Calculated properties

r²SCAN+U gives rhombohedral AgCoF3(10-14) surface (R-3c, No. 167) (F-terminated, with AgCoF beneath) an atom-projected moment m of the Co atoms closest to the surface of 2.58 μ_B.